Within r²SCAN on HSE06 geometries, N on C's site next to S on C's site in 4H-SiC (P63mc) (4H polytype, charge 0, spin 1/2, on the hexagonal site of C and the quasi-cubic site of C, about Cs symmetry, nucleus: Si with 4 C at 1.88 to 1.90 Å, 2.75 Å from the atom with the most spin, mean of 2 alike) (remark: probably depends on the cell's size; the isotropic part lacks core polarization) is found to have an isotropic ²⁹Si hyperfine coupling a of -9.52 MHz and an axial ²⁹Si hyperfine coupling b (A∥ = a + 2b) of -1.80 MHz.